Computed values

* clean RuAl(110), surface Ru atom (bonded to 6 Al and 4 Ru, and to C and O of the adsorbate; level with the adsorbate-free surface's top heavy atom) beside intact adsorbed hexafluoroacetylacetone (enol), coverage 1.00 × 10¹⁴ cm⁻²: RPBE ΔSCF on r2SCAN+rVV10 geometries (remark: its lab check passed, but had no case like this) Ru 3d5/2 BE shift from the substrate signal 0.36 eV